First-principles data

DFT-PBEsol run on hcp Mg (P63/mmc), -1% biaxial strain in the (0001) plane finished: near-Fermi-level density of states (DOS, window half-width ≈ 0.2 eV) = 0.408 states/eV per atom, Fermi velocity averaged over the Fermi surface = 9.823 10⁵ m/s, strain energy = 1.190 meV/atom, ⟨σ∥⟩ (tension positive) = -0.865 GPa
PBE+D3(BJ) run on HfSeS (P-3m1), -4.5% biaxial strain in the (0001) plane, other dimensions held finished: calculated E_gap = 0.00 eV